Computed values

[MS0] BiSF, O incorporated on the S sublattice in a sheet, 14.3% O-doped (remark: doubtful): ionization potential (IP) = 7.2 eV